Calculated properties

Task: estimate the DFT-PBEsol result for Co2Fe5Ni [Cmm2].
Answer: unit cell dimension a 2.810 Å, b-axis length 3.927 Å, length of lattice vector c 15.75 Å, volumetric mass density 8.711 g/cc, average nearest-neighbor distance 2.410 Å and minimum first-shell distance around Fe 2.407 Å

Q: What does r²SCAN-L give for LaLuP2 [P4/mmm]?
A: The heat of formation is -1.65 eV per atom.

Task: estimate the GFN1-xTB (tight binding) result for Al4AsInP4 [I-4] (using the GaAl4P4As cell parameters).
Answer: bulk elastic modulus 75 GPa

Q: What does rev-vdW-DF2 give for Cl3OP [Pmn21] (at p = 4.5 GPa)?
A: The volume is 21.0 Å³/atom.

Q: What does mBEEF give for GeCl3 [R-3] (at 4 GPa)?
A: The median optical transition energy is 9.429 eV.

Q: What does AM05 give for NbPb2Ru3V [R3m] (using the NbVRu3Ge2 cell parameters)?
A: The density of states within about 0.2 eV of the Fermi energy is 0.125 states/eV per atom.

Task: estimate the PET-MAD-S 1.6 (machine-learned potential) result for BaIrPb [P4/nmm].
Answer: heat of formation -0.31 eV per atom

Task: estimate the hybrid DFT (HSE06) result for strontium thioaluminate (SrAl2S4) [I422] (using the BaAl2S4 cell parameters).
Answer: average nearest-neighbor distance 2.412 Å and average Sr-site bond length (8 nearest neighbors) 3.301 Å

Task: estimate the MACE-MPA-0 (machine-learned potential) result for Mg2N4SiSn [I-4] (-2% [001] uniaxial strain).
Answer: total energy per atom referenced to zero strain 1.549 meV per atom and uniaxial stress (+ tensile, − compressive) -1.857 GPa

Task: estimate the DD-r²SCANH result for HgZn3Se4 [I-42m].
Answer: calculated bandgap energy 1.73 eV

Q: What does rVV10 give for Mn5Ga2Al [I4/mmm] (remark: not the ground state)?
A: The heat of formation is -0.07 eV per atom.

Q: What does PET-OMat-S (machine-learned potential) give for LiPbRhZr [F-43m]?
A: The polycrystalline longitudinal sound velocity is 4.338 km/s, the transverse elastic wave velocity in the polycrystal is 2.313 km/s and the Debye characteristic temperature from elastic data is 295.2 K.

Q: What does DFT-PBEsol give for NbO4Ru [Cmmm]?
A: The density of states within about 0.2 eV of the Fermi energy is 0.703 states/eV per atom.

Task: estimate the BLYP result for Ni3PdPt4Pb4 [I4mm] (-1.5% biaxial strain in the (100) plane).
Answer: density of states within about 0.4 eV of the Fermi energy 0.764 states/eV per atom

Task: estimate the DFT (r2SCAN) result for LiSn2Cl5 [P1].
Answer: calculated minimum vertical band gap 3.021 eV

Q: What does evGW@r²SCAN give for Al6As2PSb3 [P1] (using the Ga6PAs2Sb3 cell parameters)?
A: The calculated minimum vertical band gap is 1.516 eV.